Computed values

Within r²SCAN, Y4GaSi3 (Cm) is found to have a mean bond length between the Ga site and its 2 nearest neighbours of 2.538 angstrom.